First-principles data

| crystal | system | theory | remark | isotropic ²⁹Si hyperfine coupling a [MHz] | axial ²⁹Si hyperfine coupling b (A∥ = a + 2b) [MHz] |
|---|---|---|---|---|---|
| 4H-silicon carbide | Mo_Si, 4H polytype, charge -1, spin 3/2, on the quasi-cubic site of Si, about Cs symmetry, nucleus: Si with 4 C at 1.85 to 1.91 Å, 3.06 Å from the atom with the most spin, mean of 3 alike | r2SCAN on HSE06 geometries | the isotropic part lacks core polarization | -18.5 | -0.91 |
| silicon | Sn_Si-Ni_i associate, charge +1, spin 1/2, about Cs symmetry, nucleus: Si with 4 Si at 2.34 to 2.36 Å, 4.57 Å from the atom with the most spin, mean of 2 alike | DD-PBE0 on HSE06 geometries | sensitive to the k-mesh; the isotropic part lacks core polarization | -2.51 | -3.01 |